Computed values

Within r2SCAN+rVV10, the band of the scissor of CH2 bonded to N and Ru (mixed with the umbrella of CH3 bonded to N; one mode per cell) at the reacting site after the step NMe2* → MeN=CH2* + H* (earlier: NMe2 is adsorbed alone) on clean Ru(0001) (simulation cell of 1.0 nm²) (remark: the product may have lower forms) is found to have a share of the named motion in the band of 72 %.
The band of the rock of SiH3 bonded to Si (mixed with the motion of the slab's own bonds; 2 modes per cell) at the reacting site after the step SiH3CH3(g) → SiH3* + CH3* (at two bonded surface atoms (bare Si and bare Si)) on H-terminated Si(110) (apart from the reaction site) (simulation cell of 1.3 nm²) was studied in r2SCAN+rVV10 (remark: the product may have lower forms), where its share of the named motion in the band equals 79 %.